DFT results

ordered Cd0.5Zn0.375Hg0.125Se0.5Te0.5 (space group No. 8)
functional: r2SCAN
remark: doubtful: it includes the strain energy of another functional's geometry
mixing energy relative to CdZnSeTe and CdHgSeTe in the R3m structure: -3.410 meV per atom